First-principles data

Within HSE06 on r²SCAN geometries, a Ga atom (neighbours O at 1.82, 1.85, 1.91 and 2.04 Å; nearest metal Ga at 2.98 Å; 4.96 Å from the defect) at an O vacancy holding one H (charge 0; as H on metal; the missing O was bonded to 3 Ga; nearest metals Ga at 1.9 Å, Ga at 1.9 Å, Ga at 2.5 Å, Ga at 3.3 Å and Ga at 3.5 Å) in amorphous indium gallium oxide with an atomic In:Ga ratio of 1:5 (remark: not checked against measurements; a learned potential made the glass; this method's Ga and In couplings were 30 to 70% too small in two measured radicals; the isotropic part lacks core polarization; this form is never the stable one in HSE06) is found to have an isotropic ⁶⁹Ga hyperfine coupling of 246 MHz, a principal ⁶⁹Ga hyperfine value (smallest in size) of 222 MHz, a principal ⁶⁹Ga hyperfine value (middle in size) of 224 MHz and a principal ⁶⁹Ga hyperfine value (largest in size) of 292 MHz.